First-principles data

r2SCAN-D4//ωB97X-D3(BJ) gives the gas-phase reaction HCl + SiF(OSiH3)3 → HF + SiCl(OSiH3)3 (second reactant: a molecular model of a fluoride; surface modeled: silica) (remark: not checked against measurements) a ΔH$_{rxn}$ at 298 K of 54.3 kJ/mol. r2SCAN ΔSCF on r2SCAN+rVV10 geometries gives a C atom (in C6H15HfN2; bonded to H, N, C and Hf) of the adsorbed product of the step O-Hf(NEtMe)3* → O-Hf(NEtMe)(NMeCHMe)* + HNEtMe (earlier: Hf(NEtMe)4 binds at O-H and loses NEtMe as HNEtMe) on HfO$_{2}$(-111) (monoclinic, hydroxylated, 2.3 terminal OH nm⁻² + 2.3 bridging OH nm⁻²) (coverage 0.76 per nm²) (remark: not checked against measurements; the product may have lower forms) a C 1s core-level shift with respect to C bound to 2 H, N and C in gaseous TEMAH of -2.15 eV, an initial-state part of the C 1s shift (relative to C bonded to 2 H, N and C in gaseous Hf(NEtMe)4) of -0.43 eV and a final-state (screening) part of the C 1s shift (relative to C bonded to 2 H, N and C in gaseous Hf(NEtMe)4) of -1.72 eV. DFT-r2SCAN predicts that an O atom (bonded to 4 Zn; 3.15 Å from the defect) at an O vacancy holding one H (charge +1; as H on metal; the missing O was bonded to 1 In, 1 Ga and 1 Zn; nearest metals Ga at 2.0 Å, Zn at 2.0 Å, In at 2.5 Å, Zn at 3.2 Å and In at 3.4 Å) in InGaZnO$_{4}$ with an amorphous structure (remark: such values missed their lab check; a learned potential made the glass; the sign means little, as η is near 1) has a ¹⁷O quadrupole coupling constant (C_Q) of -1.94 MHz and a quadrupolar asymmetry of 0.94. RPBE//r2SCAN+rVV10 predicts that the reaction Ge2H6(g) + H* → GeH3* + GeH4(g) (exchange with a surface group; the molecule's Ge atom gives one of its own H atoms to the leaving group, and takes the surface's) at a surface Si atom on H-terminated Si(001)-(2×1) (2.36 nm² cell) (remark: not checked against measurements) has an adsorption energy before reaction (negative if bound) of 0.38 eV, a ΔE$_{rxn}$ from the separated reactants to the separated products of 0.03 eV, an energy of the adsorbed products relative to the separated reactants, before desorption of 0.16 eV and an energy of desorption of the gaseous product of -0.12 eV. scalar-relativistic PBE0 predicts that the V + Sb system (two neutral atoms in free space) (lowest electronic state found, head-on collision, by centre-of-mass energy) (remark: not checked against measurements) has a r$_{min}$ at 1000 eV of 0.610 Å and a r$_{min}$ at 3000 eV of 0.4277 Å. r2SCAN-D4//ωB97X-D3(BJ) gives the gas-phase dissociative electron attachment e⁻ + AlCl2(OPh) → AlCl2⁻ + OPh (remark: not checked against measurements) a 0 K thermochemical limit for the reaction of 1.75 eV. r2SCAN+rVV10 predicts that one NH3 molecule in a-SiO$_{2}$ with OH:Si = 1:6 (Si$_{36}$O$_{75}$H$_{6}$ cell) (at one cell's bottleneck, in a ring of 10 Si and 10 O atoms, centred 2.37 Å from the nearest atom of the undisturbed glass, closest contact H to O 1.88 Å, at the transition state) (remark: the glass is a bond-switching model; a lower path may be missing) has a sum of the net Bader charges of the molecule's atoms of 0.01 e, a longest molecular bond length of 1.018 Å, a largest shift in position of a host atom of 0.37 Å and a distortion energy of the glass matrix of 0.30 eV. B2GP-PLYP-D3(BJ)//ωB97X-D3(BJ) gives the gas-phase dissociative ionization e⁻ + SiH2(OMe2) → SiH2⁺ + Me2O + 2 e⁻ (remark: not checked against measurements) a 0 K thermochemical limit for the reaction of 9.74 eV. CCSD(T)//PBE0-D3(BJ) predicts that the gas-phase reaction Se(OiPr)2 + H2O → Se(OH)(OiPr) + iPrOH (remark: not checked against measurements) has an enthalpy of reaction at 298 K of 21.8 kJ/mol. r2SCAN on r2SCAN+rVV10 geometries gives a W atom (in F4HOW; bonded to O and 4 F, and to O of the surface) of the adsorbed product of the step O-WF5* + H2O → O-WF4(OH)* + HF (earlier: WF6 binds at O-H and loses F as HF) on α-cristobalite SiO2(101) with 4.9 single silanols per nm² (coverage 0.61 per nm²) (remark: the product may have lower forms; less sure, as electrons probably drifted into a level that the hole pulls down) a Bader charge on W in the core-hole state, including the charge of the hole of 3.19 e and a Bader electrons gained by the adsorbate upon core-hole creation (overestimates the charge transfer) of 0.40. harmonic transition-state theory on rev-vdW-DF2 predicts that the Langmuir–Hinshelwood step H$_{2}$O* + I* → HI* + OH* on the Ni-terminated (100) face of δ-Ni$_{2}$Si (lattice parameters b < a < c) (remark: this method missed its lab check on barriers) has a log10 of the forward rate constant in s⁻¹ at 200 °C, per site at unit coverages of -0.5, a log10 of the forward rate constant in s⁻¹ at 300 °C, per site at unit coverages of 1.6, a log10 of the forward rate constant in s⁻¹ at 400 °C, per site at unit coverages of 3.1 and a log10 of the backward rate constant in site⁻¹ s⁻¹ at 300 °C and unit coverages of 11.8. DFT-HSE06 gives the W adatom defect in free-standing monolayer WSi$_{2}$N$_{4}$ (remark: not checked against measurements) a binding energy of the free neutral atom to the sheet (positive if bound) of 0.02 eV. DFT-r2SCAN predicts that an O atom (neighbours Zn at 1.88 Å (which has 4 O), In at 2.05 Å (4 O), In at 2.17 Å (6 O); 2.76 Å from the defect) at interstitial H (charge -1; as H on metal; nearest metals In at 2.0 Å, In at 2.0 Å, In at 2.3 Å, Zn at 3.0 Å and Zn at 3.0 Å) in amorphous oxide with a metal composition of In:Ga:Zn = 4:2:3 (remark: not checked against measurements; a learned potential made the glass; usually not the lowest form at this charge; includes a lasting rearrangement of the glass; without the cell's charged background, about 0.2 eV higher per unit of positive charge; with the core hole its sign may differ) has an initial-state chemical shift of the O 1s binding energy from its mean in the defect-free film of -0.62 eV and an initial-state oxygen 1s core-electron binding energy minus that of the same atom without the defect of -1.12 eV. RPBE//rev-vdW-DF2 gives surface-bound N$_{2}$H$_{4}$ on (001)-oriented, Mo/N-terminated beta-phase Mo$_{2}$N (remark: the same calculation in rev-vdW-DF2 missed its lab check on binding energies) a harmonic ΔG$_{ads}$ at 200 °C, 10 Pa of 0.48 eV, a harmonic ΔG$_{ads}$ at 300 °C, 10 Pa of 0.74 eV and a harmonic ΔG$_{ads}$ at 400 °C, 10 Pa of 1.00 eV. RPBE//rev-vdW-DF2 gives the reaction Ni(iPr-amd)* + H* → Ni* + HiPr-amd* on Ni/Si-terminated NiSi(111) (HiPr-amd: N,N'-diisopropylacetamidine, iPr-amd: N,N'-diisopropylacetamidinate) (remark: this method puts whole depositions too far uphill) a reaction energy with each species adsorbed separately of 0.73 eV. DFT-HSE06 gives La-for-Zr substitution in a monoclinic ZrO$_{2}$(010) stack with TiN(001) electrodes on both sides and 5.5 extra O per nm² (2.8 Å from the electrode's outer plane at interface 1, at a site bonded to 7 O, 9.2×10¹³ per cm²) (remark: one site in one model) a number of electrons the electrode gains from the defect, from Bader analysis of -0.24 and a lanthanum Bader charge of 2.20 e.